Q: What does GGA-PBEsol give for Al1 Ba1 Li1 Zn1 (R3m, #160)?
A: The DOS within ~0.2 eV of E_F is 0.526 states/eV per atom and the mean Fermi velocity ⟨v_F⟩ is 3.893 10⁵ m/s.

Q: What does r²SCAN give for Bi1 Sb1 Se3 (P-1, #2) (remark: doubtful)?
A: The m_e* is 0.17 m0.

Task: estimate the HSE06+D3 result for P1 S2 (C2/m, #12).
Answer: cell volume per atom 21.4 Å³/atom

Q: What does r²SCAN give for Y2ScInN (P4/mmm)?
A: The cell volume per atom is 20.8 Å³/atom.

Task: estimate the GGA-PBEsol result for Mg2ScVO6 (R3).
Answer: calculated density 3.859 g/cm3, mean nearest-neighbour (NN) spacing 1.917 Å, unit-cell edge length a 5.122 Å, lattice constant c 13.66 Å and Sc-site bond length averaged over the 3 nearest neighbours 1.997 Å

Q: What does M06-HF give for Mg2 Pb3 S2 Se3 (Imm2, #44) (+1.5% axial strain in the [100] direction)?
A: The calculated bandgap is 5.83 eV.

Q: What does r2SCAN+D4 give for Cl1 Sb1 Se1 (P63mc, #186)?
A: The formation energy per atom is -0.60 eV atom⁻¹.

Q: What does HSE give for Ni2 Sc1 (Fd-3m, #227) (+2% strain along the [001] axis, no transverse cell relaxation)?
A: The calculated bandgap is 0.00 eV.

Q: What does OFR2 give for Ag1 As2 In3 Te2 (P-4m2, #115)?
A: The cell volume per atom is 30.5 Å³/atom.

Q: What does SOGGA give for Al1 Re8 Ti3 (P3m1, #156) (under biaxial strain of +1.5% in the (0001) plane) (remark: doubtful: the average over energy may be far from the value at the Fermi level itself, and can even change the other way)?
A: The DOS within ~0.4 eV of E_F is 0.833 states/eV per atom.

Task: estimate the GGA-PBEsol result for Al6 Cu1 Ni2 Pt3 (Cmmm, #65).
Answer: cell volume per atom 13.3 Å³/atom

Task: estimate the optB88-vdW result for H4 I4 Se1 Sn4 Te3 (R3m, #160).
Answer: calculated bandgap 0.25 eV

Q: What does GGA-PBEsol give for Fe3PtNi2 (P3m1) (on the lattice of Ru3PtNi2) (remark: doubtful)?
A: The E_MCA (positive: easy axis, negative: easy plane) is 0.079 meV atom⁻¹ and the E_MCA/V (easy axis positive) is 0.987 MJ/m³.

Task: estimate the r²SCAN result for delafossite YCuO2 (R-3m, #166) (+3% biaxial strain in (0001), no Poisson relaxation) (remark: doubtful).
Answer: orientationally averaged effective hole mass (harmonic average) 2.897 m0

When unstrained ZnP2 (black modification (type 2)) is measured, the band gap is 1.6 eV (single crystal, 2 K, from C exciton series, E parallel to c).
Task: estimate the BEEF-vdW result for ZnP2 (R3m) (+0.5% biaxial strain in the (11-20) plane).
Answer: calculated bandgap 0.00 eV

Q: What does HSE give for Cd5ZnSe5Te (Pmm2)?
A: The calculated bandgap is 1.32 eV.